Simulation summary

With DFT (PBEsol), we obtain for AlN (wurtzite), Zn content 8.33% and Zr content 8.33% of cation sites (ε = +2% (biaxial), (0001) film, Al40Zn4Zr4N48 SQS supercell, collective wurtzite-to-wurtzite inversion via the layered-hexagonal geometry) (remark: not checked against measurements) a ferroelectric switching barrier of 197.8 meV per formula unit, an energy of the switched state referenced to the as-built state, dopants staying on the same sites of -1.6 meV per formula unit and a spontaneous polarization P_s (half the switched charge along c) of 113.2 μC/cm².